First-principles data

| Crystal | Space group | System | Functional | Mean electron mass [m_e] |
|---|---|---|---|---|
| magnesium sulfide | P6$_3$mc | - | DFT (PBE) | 0.26 |
| Sc2Al3B3N8 | Pm | at 4 GPa | mBJ | 1.68 |